B2GP-PLYP-D3(BJ)//ωB97X-D3(BJ) predicts that the gas-phase ion-pair formation e⁻ + InMe(nBu) → In(nBu)⁺ + CH3⁻ + e⁻ (remark: not checked against measurements) has a thermochemical threshold at 0 K of 7.87 eV.

r2SCAN-D4//ωB97X-D3(BJ) predicts that the gas-phase dissociative electron attachment e⁻ + nBuOH → nBu + OH⁻ (parent molecule: 1-butanol) (remark: not checked against measurements) has a thermochemical threshold at 0 K of 2.07 eV.

PBE0-D3(BJ)//ωB97X-D3(BJ) gives the gas-phase dissociative ionization e⁻ + MePO3H2 → CH3P(O)OH + OH⁺ + 2 e⁻ (parent molecule: methylphosphonic acid) (remark: not checked against measurements) a thermochemical threshold at 0 K of 17.88 eV.

r2SCAN-D4//ωB97X-D3(BJ) gives the gas-phase ion-pair formation e⁻ + Co(CO)(NO)(CNMe) → Co(CO)(CNMe)⁺ + NO⁻ + e⁻ (CNMe: methyl isocyanide) (remark: not checked against measurements) a thermochemical threshold at 0 K of 8.30 eV.

r2SCAN-D4//ωB97X-D3(BJ) predicts that the gas-phase dissociative electron attachment e⁻ + tBuNHNH2 → NHtBu⁻ + NH2 (parent molecule: tert-butylhydrazine) (remark: not checked against measurements) has a thermochemical threshold at 0 K of 1.75 eV.

B2GP-PLYP-D3(BJ)//ωB97X-D3(BJ) predicts that dissociative ionization of gaseous Nb(OH)2 to Nb(OH)⁺ + OH + 2e⁻ by electron impact (remark: not checked against measurements) has a thermochemical threshold at 0 K of 12.10 eV.

CCSD(T)//ωB97X-D3(BJ) gives the dissociative (e,2e) ionization of gas-phase GeH(NH2)2 to NH2⁺ and neutral GeH(NH2) (remark: not checked against measurements) a thermochemical threshold at 0 K of 12.95 eV.

PBE0-D3(BJ)//ωB97X-D3(BJ) predicts that Ni–S bond scission on electron attachment to gas-phase NiS giving Ni⁻ and neutral S (remark: not checked against measurements) has a thermochemical threshold at 0 K of 2.34 eV.

PBE0-D3(BJ)//ωB97X-D3(BJ) predicts that the gas-phase dissociative ionization e⁻ + GaCl(NMe3) → GaCl + NMe3⁺ + 2 e⁻ (remark: not checked against measurements) has a thermochemical threshold at 0 K of 8.15 eV.

B2GP-PLYP-D3(BJ)//ωB97X-D3(BJ) gives the gas-phase ion-pair formation e⁻ + tBu-amd → (CH3)3CNCNC(CH3)3⁺ + CH3⁻ + e⁻ (parent molecule: the neutral radical of the N,N'-di-tert-butylacetamidinato ligand) (remark: not checked against measurements) a thermochemical threshold at 0 K of 8.66 eV.

PBE0-D3(BJ)//ωB97X-D3(BJ) predicts that the gas-phase ion-pair dissociation e⁻ + ClO3F → ClO3⁺ + F⁻ + e⁻ (remark: not checked against measurements) has a thermochemical threshold at 0 K of 10.53 eV.

B2GP-PLYP-D3(BJ)//ωB97X-D3(BJ) gives the gas-phase dissociative electron attachment e⁻ + Sn(OH)(dmamp) → Sn(dmamp) + OH⁻ (dmamp: 1-dimethylamino-2-methyl-2-propoxo) (remark: not checked against measurements) a thermochemical threshold at 0 K of 2.44 eV.

ωB97M-V//ωB97X-D3(BJ) predicts that RuClBr⁺ formation from gas-phase RuCl2Br (e⁻ + RuCl2Br → RuClBr⁺ + Cl + 2e⁻) (remark: not checked against measurements) has a thermochemical threshold at 0 K of 11.97 eV.

CCSD(T)//ωB97X-D3(BJ) gives dissociative ionization of gaseous InF(NH2) to InF⁺ + NH2 + 2e⁻ by electron impact (remark: not checked against measurements) a thermochemical threshold at 0 K of 10.85 eV.

PBE0-D3(BJ)//ωB97X-D3(BJ) predicts that the gas-phase dissociative ionization e⁻ + MoOCl(OMe) → MoCl(OMe)⁺ + O + 2 e⁻ (remark: not checked against measurements) has a thermochemical threshold at 0 K of 13.92 eV.

CCSD(T)//ωB97X-D3(BJ) gives the gas-phase dissociative electron attachment e⁻ + CH2FBr → CHFBr + H⁻ (remark: not checked against measurements) a thermochemical threshold at 0 K of 3.51 eV.